Mn3NaO6 (#8); DFT-PBE; D_calc 4.16 g/cm³; formation energy with respect to competing phases 47 meV per atom; cohesive energy 4.86 eV/atom